Calculations on niobium incorporated on the zirconium sublattice (Nb_Zr) in monoclinic ZrO2 (P21/c, monoclinic) (charge -1, spin 1, about C1 symmetry, nucleus: O with 3 Zr at 2.14 to 2.22 Å and 1 Nb at 2.27 Å, 2.27 Å from the atom with the most spin) with PBEsol on HSE06 geometries yield a ¹⁷O A_iso of 1.90 MHz, a ¹⁷O anisotropic HFCC A_aniso (A∥ = A_iso + 2A_aniso) of 1.00 MHz, an oxygen-17 quadrupole coupling constant (QCC) of -1.33 MHz and a Voronoi atomic spin population ρ of 0.046 electrons.

With r2SCAN on HSE06 geometries, we obtain for a complex of lithium incorporated on the gallium sublattice and manganese incorporated on the gallium sublattice (Li_Ga–Mn_Ga) in GaN (charge 0, spin 1, about Cs symmetry, nucleus: Mn with 4 N at 1.71 to 1.84 Å, part of the defect and with the most spin) a Voronoi atomic spin population ρ of 1.947 electrons.

With r²SCAN, we obtain for a free-standing 2.29 nm diameter [110] nanowire of Ag (Fm-3m) (69 atoms per repeat, 300 K, current along the wire, by projection on atomic spheres) a fraction of the ballistic conductance carried by undercoordinated atoms of 37.0 %.

With PW6B95-D3(BJ)//ωB97X-D3(BJ), we obtain for the product complex of the gas-phase protolysis Rh(Me-amd)(CO)2 + PH3 → Rh(PH2)(CO)2 + HMe-amd (singlet; HMe-amd: N,N'-dimethylacetamidine, Me-amd: N,N'-dimethylacetamidinate) (remark: not checked against measurements) a H − H(separated reactants) at 298 K of -72.3 kJ/mol.

Calculations on the aqueous conversion of [In(C5H8NO2)(H2O)4]²⁺ (octahedral, singlet, ligand bound by 1 amine N and 1 carboxyl O) to [In(C5H9NO2)(OH)(H2O)5]²⁺ (pentagonal bipyramidal, singlet, ligand bound by 1 carboxyl O, protonated at amine N) (balanced by liquid water; ligand, in any protonation state: L-prolinate) with ωB97M-V/SMD//B3LYP-D4 with no outer waters (remark: not checked against measurements) yield a ΔG°(25 °C) of 22.8 kJ/mol.

Calculations on an O atom (bonded to 2 Al at 1.69 to 1.71 Å with an angle of 121°; 3.2 Å from the defect's centre; 2.4 Å into the amorphous Al2O3 from the interface) at a Si dangling bond (backed by two Si and one O) (charge 0; spin moment 1 μB; 0.6 Å into the Si from the interface) in a stack of (001)Si/Al2O3 structure with PBEsol ΔSCF on HSE06 geometries (remark: atoms' shifts narrowly missed their lab check; one small model of the interface) yield an initial-state contribution to the O 1s core-level shift relative to the mean line position inside defect-free amorphous Al2O3 of -0.86 eV and a final-state contribution to the O 1s core-level shift relative to the mean line inside defect-free amorphous Al2O3 of -0.36 eV.

Calculations on an O atom (bonded to H and C, and to 2 Ta of the surface) of intact adsorbed acetic acid on clean Ta(110) (areal coverage of 0.81 per square nanometer) with r2SCAN ΔSCF on r2SCAN+rVV10 geometries (remark: not checked against measurements; at best metastable, as a reacted form is lower) yield an O 1s BE shift (adsorbate-free surface WF added, ref. O bound to H and C in AcOH gas) of -1.07 eV, an initial-state part of the O 1s shift (relative to O bonded to H and C in gaseous AcOH, after adding the adsorbate-free surface's work function) of 2.51 eV and a final-state (screening) part of the O 1s shift (relative to O bonded to H and C in gaseous AcOH, after adding the adsorbate-free surface's work function) of -3.58 eV.

Calculations on a Ga atom (neighbours O at 1.82, 1.90, 1.98 and 2.25 Å; H at 1.67 Å; nearest metal Zn at 2.87 Å; 1.67 Å from the defect) at an O vacancy holding two H (charge 0; as two H on metals; the missing O was bonded to 2 Ga and 1 Zn; nearest metals Ga at 1.8 Å, Zn at 2.0 Å, Zn at 3.0 Å, Zn at 3.1 Å and Ga at 3.2 Å) in amorphous Ga-Zn oxide (Ga:Zn = 1:1) with r²SCAN (remark: such values missed their lab check; a learned potential made the glass; includes a lasting rearrangement of the glass) yield a gallium-71 quadrupolar coupling C_Q of -16.1 MHz and an electric field gradient asymmetry parameter of 0.57.